Simulation summary

compound	space group	case	functional	IP [eV]
boron nitride	Fmm2	sheet, 5-layer stack	HSE06@PBE	6.68
CdHgSTe	P3m1	(11-20) face, 4.5 Å slab	PBE	5.61
SnSi₂Ge₃	I-4m2	(100) face, 6.1-Å-thick slab passivated with hydrogen	PBEsol	4.47
MgZnO2	R3m	(11-20) surface, 6.5 Å film	PBE	5.59
Al2AsSb	R3m	(11-20) surface, 8.4 Å film	r2SCAN	5.32
Bi₂Se₂Te	-	neutral Se_Te defect in a sheet, supercell size: 35 atoms	revPBE+D3(BJ)	5.88
Ga₂NAs	P3m1	(11-20) face, 7.3 Å slab	PBE+D3(BJ)	4.98
SnGe2SeTe2	P3m1	(11-20) surface, 4.2 Å film	PBE	4.77